YPtAuGa2 (P4/nmm) was studied in DFT-r2SCAN, where its average volume per atom equals 19.0 Å³ per atom.